gas-phase dissociative ionization e⁻ + Mo(cod)(CO)2 → Mo(cod)(CO)⁺ + CO + 2 e⁻, cod: 1,5-cyclooctadiene
functional: ωB97M-V//ωB97X-D3(BJ)
remark: not checked against measurements; far from the other functionals
thermodynamic threshold (T = 0 K): 7.50 eV

gas-phase dissociative ionization e⁻ + Ru(Me-amd) → Ru⁺ + Me-amd + 2 e⁻, Me-amd: N,N'-dimethylacetamidinato
functional: B2GP-PLYP-D3(BJ)//ωB97X-D3(BJ)
remark: not checked against measurements; a ground state's spin is unsure; an atom's spin-orbit lowering may be too small
thermodynamic threshold (T = 0 K): 10.12 eV